{"compound": "Sn2MoO4", "space_group": "P42/m", "method": "HSE06+D3", "computed band gap [eV]": 1.19}
{"compound": "C6 Ca1 Fe3 La2", "space_group": "Amm2", "method": "r2SCAN", "computed band gap [eV]": 0.00}